Simulation summary

crystal & space group & functional & result \\
\hline
(001)-oriented MgTa$_{2}$N$_{4}$ surface & Cmcm & DFT-r2SCAN & VBM depth below vacuum 5.42 eV \\
Fe4GaSb & P-62m & DFT-PBEsol & shear modulus 41 GPa; tensile modulus 102 GPa \\
MgBeS$_{2}$ & Pna2$_{1}$ & DFT-r2SCAN & average volume per atom 18.2 Å^3/atom \\
ordered InAs$_{0.25}$P$_{0.75}$ & P$\bar{4}$3m & HSE06+D3 & computed band gap E$_{g}$ 1.32 eV \\